Simulation summary

compound	system	method	remark	result
Ti(OMe)4 adsorbed on bare NiSi(010), in the setting Pnma, whose b is the shortest axis	coverage 0.89 per nm², intact	rev-vdW-DF2	not checked against measurements; may include a relaxation of the slab itself; partly dissociated, with a bond stretched by over 18%; the thin slab distorts; counts from the monomer, though the vapour can be largely dimers; the surface is metastable, as it has a lower form	energy of adsorption, negative when adsorption is favorable -3.04 eV
acetone adsorbed on amorphous SiO2 with 4.1 OH per nm²	intact molecule, surface coverage 0.69 nm^-2	RPBE-D3//r²SCAN+rVV10	the same calculation in r2SCAN+rVV10 missed its lab check; one small patch, and a learned potential made the glass; the surface is metastable, as it has a lower form; at best metastable, as a reacted form is lower in r2SCAN+rVV10	energy of adsorption, negative when adsorption is favorable -1.11 eV
ZrCl₄ on clean amorphous InGaZnO₄	intact molecule, surface coverage 0.86 nm^-2	rev-vdW-DF2//r²SCAN+rVV10	not checked against measurements; one small patch, and a learned potential made the glass	energy of adsorption, negative when adsorption is favorable -3.14 eV
SiCl4 adsorbed on bare β-Si3N4(0001)	coverage 0.67 per nm², intact	rev-vdW-DF2//r²SCAN+rVV10	not checked against measurements; the surface is metastable, as it has a lower form; at best metastable, as a reacted form is lower in r2SCAN+rVV10	energy of adsorption, negative when adsorption is favorable -2.62 eV
hexane adsorbed on bare Cu(111)	intact molecule, surface coverage 0.67 nm^-2	rev-vdW-DF2	the same calculation in r2SCAN+rVV10 missed its lab check	energy of adsorption, negative when adsorption is favorable -0.59 eV
C₂H₄ on clean AlN(101̄0)	intact molecule, surface coverage 1.08 nm^-2	rev-vdW-DF2//r²SCAN+rVV10	not checked against measurements	energy of adsorption, negative when adsorption is favorable -1.57 eV
EtCOOH adsorbed on hydroxylated monoclinic HfO2(-111), with 2.3 terminal OH and 2.3 bridging OH per nm²	intact molecule, surface coverage 0.76 nm^-2	ωB97M-V//r²SCAN+rVV10	not checked against measurements; at best metastable, as a reacted form is lower in r2SCAN+rVV10	energy of adsorption, negative when adsorption is favorable -1.65 eV
TiCl₄ on fluorinated m-ZrO₂(001) (7.5 bridging F/nm²)	intact molecule, surface coverage 0.93 nm^-2	HSE06-D3//r²SCAN+rVV10	not checked against measurements	energy of adsorption, negative when adsorption is favorable -2.16 eV
CH3NCH2 adsorbed on Mo(110)	-	optB88-vdW//rev-vdW-DF2	the same calculation in rev-vdW-DF2 missed its lab check	Ead (negative = bound) -2.59 eV; E_form (ref. CH₄(g), NH₃(g), H₂(g)) 0.46 eV
adsorbed Pt(PF₃)₄ on hydroxylated alpha-Al₂O₃(0001), 15.3 bridging OH/nm²	intact molecule, surface coverage 0.73 nm^-2	RPBE-D3//r²SCAN+rVV10	not checked against measurements	energy of adsorption, negative when adsorption is favorable -0.70 eV
surface-bound I atom on Si-terminated CoSi₂(111)	-	RPBE//rev-vdW-DF2	the same calculation in rev-vdW-DF2 missed its lab check	Ead (negative = bound) -1.97 eV; ΔE_form (ref. HI(g) and H₂(g)) -0.93 eV
iPrOH adsorbed on a free monolayer of MoS2, with one top S in 16 missing	coverage 0.72 per nm², intact	rev-vdW-DF2//r²SCAN+rVV10	not checked against measurements	energy of adsorption, negative when adsorption is favorable -0.38 eV
chd adsorbed on Si-terminated tetragonal WSi2(112)	chd: 1,3-cyclohexadiene	optB88-vdW//rev-vdW-DF2	the same calculation in rev-vdW-DF2 missed its lab check	Ead (negative = bound) -2.14 eV; ΔE_form (ref. CH₄(g) and H₂(g)) 4.37 eV
HCOOH adsorbed on Rh(111) precovered with 9.9 CO per nm²	1.01 nm² cell	rev-vdW-DF2	this method missed its lab check on clean surfaces	Ead (negative = bound) -0.88 eV
SiMe3F adsorbed on Ru(0001), with a quarter layer of O in hcp hollows (2×2)	coverage 0.99 per nm², intact	r²SCAN+rVV10	not checked against measurements	energy of adsorption, negative when adsorption is favorable -0.87 eV
HfCl₄ on Si(100)-(2×1) bearing an OH–H pair on every dimer in the same-side (non-alternating) arrangement along the row	intact molecule, surface coverage 0.85 nm^-2	ωB97M-V//r²SCAN+rVV10	not checked against measurements	energy of adsorption, negative when adsorption is favorable -1.45 eV
Ti(C₆H₆)₂ adsorbed at the Al-terminated γ-TiAl(110) surface	-	r²SCAN+rVV10//rev-vdW-DF2	the same calculation in rev-vdW-DF2 missed its lab check; the slab's lower magnetic state isn't used	Ead (negative = bound) -0.75 eV; energy of formation from Ti(s), CH₄(g) and H₂(g) 13.57 eV
CH₄ adsorption on Si-terminated MnP-type RhSi(011), axes ordered b < a < c	-	RPBE//rev-vdW-DF2	the same calculation in rev-vdW-DF2 missed its lab check	Ead (negative = bound) 0.09 eV
Zr(NEtMe)4 adsorbed on TiN(111), with a full layer of O in the places of the next N	intact molecule, surface coverage 0.68 nm^-2	rev-vdW-DF2	not checked against measurements; an idealized termination; a bond of the surface opens	energy of adsorption, negative when adsorption is favorable -1.91 eV
atomic Cl adsorbed on Si-terminated C54-TiSi2(111)	-	optB88-vdW//rev-vdW-DF2	the same calculation in rev-vdW-DF2 missed its lab check	Ead (negative = bound) -3.25 eV; ΔE_form (ref. HCl(g) and H₂(g)) -1.05 eV
InMe3 adsorbed on hydroxylated bixbyite In2O3(111), with 3.4 bridging OH per nm²	intact molecule, surface coverage 0.56 nm^-2	RPBE-D3//r²SCAN+rVV10	not checked against measurements; at best metastable, as a reacted form is lower in r2SCAN+rVV10	energy of adsorption, negative when adsorption is favorable -1.05 eV
WF6 adsorbed on bare hexagonal La2O3(0001)	coverage 0.83 per nm², intact	r²SCAN+rVV10	not checked against measurements; a bond of the surface opens	energy of adsorption, negative when adsorption is favorable -2.81 eV
O₃ on bare tetragonal rutile SnO₂(110)	intact molecule, surface coverage 0.78 nm^-2	ωB97M-V//r²SCAN+rVV10	depends on the slab's thickness	energy of adsorption, negative when adsorption is favorable -1.04 eV
AlMe2Cl adsorbed on bare Ge(111), with adatoms and rest atoms (2×2)	intact molecule, surface coverage 0.60 nm^-2	HSE06-D3//r²SCAN+rVV10	the same calculation in r2SCAN+rVV10 missed its lab check; counts from the monomer, though the vapour can be largely dimers	energy of adsorption, negative when adsorption is favorable -1.30 eV
InEt3 adsorbed on bare β-Ga2O3(010)	intact molecule, surface coverage 0.73 nm^-2	ωB97M-V//r²SCAN+rVV10	not checked against measurements; partly dissociated, with a bond stretched by over 18%; the surface is metastable, as it has a lower form; at best metastable, as a reacted form is lower in r2SCAN+rVV10; a bond of the surface opens	energy of adsorption, negative when adsorption is favorable -2.52 eV
BH2OC(CF3)(CHC(CF3)(O)) adsorbed on Ir(111)	-	r²SCAN+rVV10//rev-vdW-DF2	the same calculation in rev-vdW-DF2 missed its lab check; a bond is so stretched that an adsorbate may be little more than its pieces; some starts fell apart, so it may be short-lived	Ead (negative = bound) -2.76 eV; ΔEf (references: BH₃(g), H₂O(g), CH₄(g), HF(g), H₂(g)) 6.22 eV
SiO adsorbed on Si-terminated Mo5Si3(110)	-	rev-vdW-DF2	this method missed its lab check	Ead (negative = bound) -2.32 eV; E_form (ref. H₂O(g), SiH₄(g), H₂(g)) -1.01 eV
InMe3 adsorbed on a free monolayer of WSe2	intact molecule, surface coverage 0.66 nm^-2	HSE06-D3//r²SCAN+rVV10	not checked against measurements	energy of adsorption, negative when adsorption is favorable -0.88 eV